triclinic Bi$_4$As$_4$O$_{11}$S [P$\bar{1}$] by r2SCAN meta-GGA => clamped-ion permittivity ε$_∞$ computed with the r2SCAN functional 6.03
LaB3O6 [Pca21] by r2SCAN meta-GGA => clamped-ion permittivity ε$_∞$ computed with the r2SCAN functional 3.54
cubic AlAcO$_3$ [Pm$\bar{3}$m] by r2SCAN meta-GGA => clamped-ion permittivity ε$_∞$ computed with the r2SCAN functional 4.14
monoclinic V$_{10}$K$_5$O$_{27}$F [Pm] by r2SCAN meta-GGA => clamped-ion permittivity ε$_∞$ computed with the r2SCAN functional 3.92
trigonal NbTlO$_2$F$_2$ [P31m] by r2SCAN meta-GGA => clamped-ion permittivity ε$_∞$ computed with the r2SCAN functional 3.72
monoclinic Co$_2$CaSiO$_6$ [C2/m] by r2SCAN meta-GGA => clamped-ion permittivity ε$_∞$ computed with the r2SCAN functional 4.43
monoclinic GeSiAs$_2$ [Pm] by r2SCAN meta-GGA => clamped-ion permittivity ε$_∞$ computed with the r2SCAN functional 5.08
Al2Ti3O9 [C2/c] by r2SCAN meta-GGA => clamped-ion permittivity ε$_∞$ computed with the r2SCAN functional 5.36
AgNbO3 [R3c] by r2SCAN meta-GGA => clamped-ion permittivity ε$_∞$ computed with the r2SCAN functional 6.06
corundum-type rhodium sesquioxide by r2SCAN meta-GGA => clamped-ion permittivity ε$_∞$ computed with the r2SCAN functional 14.20
Tl2AgAl3Si3O12 [P63] by r2SCAN meta-GGA => clamped-ion permittivity ε$_∞$ computed with the r2SCAN functional 2.99
monoclinic CoAlB$_2$O$_6$ [P2/c] by r2SCAN meta-GGA => clamped-ion permittivity ε$_∞$ computed with the r2SCAN functional 4.62
rhombohedral Na$_3$SbSeS$_3$ [R3c] by r2SCAN meta-GGA => clamped-ion permittivity ε$_∞$ computed with the r2SCAN functional 4.58
beta-V2O5 [P21/m] by r2SCAN meta-GGA => clamped-ion permittivity ε$_∞$ computed with the r2SCAN functional 6.11 [observed: V2O5 (Pmmn): electronic permittivity 4]
orthorhombic RhSiSe [Pbca] by r2SCAN meta-GGA => clamped-ion permittivity ε$_∞$ computed with the r2SCAN functional 17.07
monoclinic Ti$_4$BeZn$_3$Cs$_8$O$_{16}$ [C2] by r2SCAN meta-GGA => clamped-ion permittivity ε$_∞$ computed with the r2SCAN functional 3.41
LiMg2AlS4 [I-4] by r2SCAN meta-GGA => clamped-ion permittivity ε$_∞$ computed with the r2SCAN functional 3.87
tetragonal AlBe$_2$CuS$_4$ [I$\bar{4}$] by r2SCAN meta-GGA => clamped-ion permittivity ε$_∞$ computed with the r2SCAN functional 5.49
orthorhombic SnGeS$_2$ [Pmn2$_1$] by r2SCAN meta-GGA => clamped-ion permittivity ε$_∞$ computed with the r2SCAN functional 12.95
MgTi(PO4)2 [C2/m] by r2SCAN meta-GGA => clamped-ion permittivity ε$_∞$ computed with the r2SCAN functional 3.54
rhombohedral Y$_4$Ba$_3$O$_9$ [R3] by r2SCAN meta-GGA => clamped-ion permittivity ε$_∞$ computed with the r2SCAN functional 3.90
rhombohedral boron subphosphide [R$\bar{3}$m] by r2SCAN meta-GGA => clamped-ion permittivity ε$_∞$ computed with the r2SCAN functional 7.29
cubic TaHfBaKO$_6$ [F$\bar{4}$3m] by r2SCAN meta-GGA => clamped-ion permittivity ε$_∞$ computed with the r2SCAN functional 4.47
LiZnInAsP [Pmm2] by r2SCAN meta-GGA => clamped-ion permittivity ε$_∞$ computed with the r2SCAN functional 10.55